First-principles data

Calculations on the (0001) facet of Al3Zn4 [P6_3/m] (9.2 Å slab) with HLE17 yield a calculated band gap of 0.0 eV.